Computed values

According to r²SCAN, a neutral missing Se atom (V<sub>Se</sub>) in stannite-type copper cadmium tin selenide (Se-rich) has a formation energy of 1.88 eV.